First-principles data

Formula  Case  Method  Remark  Result
Si(100)-(2×1), with one H on each dimer atom  etch step (*Si)SiBr3 → *SiBr + SiBr2(g) (SiBr2 leaving; once the site has reacted with 2 HBr), 1.18 nm² cell  rev-vdW-DF2//r²SCAN+rVV10  not checked against measurements; may include the relief of strain in an etched pit  reaction energy (to the adsorbed products, before desorption) 1.09 eV
splitting of chemisorbed CH₃C(C)CH₂ into adsorbed CH₂C(C)CH₂ and a hydrogen adatom on Al-terminated Al₃Ta(110)  -  RPBE//rev-vdW-DF2  not checked against measurements  reaction energy (each species adsorbed separately) 0.54 eV
β-Si₃N₄(0001) slab capped with 6.0 NH₂/nm² and 6.0 NH/nm²  etch step (*N)2(*NH)SiCl + H2O(g) → (*N)2SiCl(OH)···*NH2 (H2O adding across the Si-N back bond (to *NH)), 1.50 nm² cell  rev-vdW-DF2//r²SCAN+rVV10  not checked against measurements; other bonds change too; the product isn't quite the equation's  reaction energy (from the separated reactants to the product) -0.99 eV
reaction Ru(EtCp)* + H* → Ru* + EtCpH* on Ru(0001)  EtCpH: 1-ethylcyclopentadiene  optB88-vdW//rev-vdW-DF2  this method puts whole depositions too far uphill  reaction energy (each species adsorbed separately) 0.80 eV
MoI* → Mo* + I* on Si-precovered Mo(110) (14.3 Si/nm²)  1.12 nm² cell  rev-vdW-DF2  this method puts whole depositions too far uphill; the surface itself rearranges; an adsorbed state may be short-lived  reaction energy (each species adsorbed separately) 0.30 eV
amorphous SiO₂ with 4.1 OH per 100 Å² of surface  reaction O-H* + HfCp(NMe2)3 → O-Hf(C5H5)(NMe2)2* + HNMe2 (HfCp(NMe2)3 = (cyclopentadienyl)tris(dimethylamido)hafnium) at a full inhibitor layer of 2,2,6,6-tetramethyl-3,5-heptanedione (enol) (bound by Hthd + OH* → C11H19O2* + H2O; 1.4 per nm²), less one molecule per cell,, 1.45 nm² cell  rev-vdW-DF2//r²SCAN+rVV10  not checked against measurements; one patch of a glass that a learned potential made; the slab has a lower form  reaction energy (from the separated reactants to the adsorbed products) -1.54 eV; reaction energy (from the separated reactants to the separated products) -1.46 eV
the reaction BF* → B* + F* on Rh(211)  -  rev-vdW-DF2  not checked against measurements  reaction energy (each species adsorbed separately) 0.82 eV
biaxially strained H-covered Ge(001)-(2×1), ε = +1.5%  reaction H* + H* → H2(g) (recombinative desorption) at neighbouring atoms of two dimers in one row (Ge-H and Ge-H), 2.64 nm² cell  rev-vdW-DF2//r²SCAN+rVV10  not checked against measurements  reaction energy (to the separated products) 1.37 eV; reaction energy (to the adsorbed products, before desorption) 1.30 eV; desorption energy of the gaseous product 0.08 eV
dissociation of adsorbed AlCl₂F into adsorbed AlClF and Cl on the Al/Ir-terminated IrAl(110) surface  -  optB88-vdW//rev-vdW-DF2  this method puts whole depositions too far uphill  reaction energy (each species adsorbed separately) 0.08 eV
the reaction CHCHCHC* → CCHCHC* + H* on Si-terminated C49-TiSi2(021) (axes a < c < b)  -  r²SCAN+rVV10//rev-vdW-DF2  not checked against measurements  reaction energy (each species adsorbed separately) -0.16 eV
the reaction chain-C6* → CCCC* + C2* on Si-terminated PtSi(011) (axes b < a < c)  chain-C6: a chain of bare carbon atoms  rev-vdW-DF2  not checked against measurements  reaction energy (each species adsorbed separately) 0.92 eV
the reaction cyclo[CCCH2CH2CCHCH2CH2]* → cyclo[CCCH2CH2CCCH2CH2]* + H* on Ir(211)  -  r²SCAN+rVV10//rev-vdW-DF2  not checked against measurements  reaction energy (each species adsorbed separately) -0.05 eV